wurtzite aluminum nitride in P6₃mc, hexagonal, Os_Al, charge 0, spin 1/2, about Cs symmetry, nucleus: Al with 4 N at 1.85 to 1.89 Å, 3.26 Å from the atom with the most spin, mean of 2 alike by PBEsol on HSE06 geometries → quadrupole coupling eQVzz/h of ²⁷Al -2.37 MHz, net spin on the atom (in its Voronoi cell) 0.022 electrons